Simulation summary

Q: What does HSE06 give for a Zr(Hf)-N(O) pair in monoclinic hafnium dioxide (space group P2₁/c) (charge +2, spin 1/2, on the O site with 3 Hf at a mean 2.08 Å, about C1 symmetry, nucleus: Hf with 6 O at 2.05 to 2.23 Å and 1 N at 2.24 Å, 2.24 Å from the atom with the most spin) (remark: the isotropic part lacks core polarization)?
A: The ¹⁷⁷Hf A-tensor eigenvalue of smallest magnitude is -13.8 MHz, the ¹⁷⁷Hf principal hyperfine coupling constant (middle by magnitude) is -14.5 MHz and the hafnium-177 hyperfine interaction tensor eigenvalue farthest from zero is -16.5 MHz.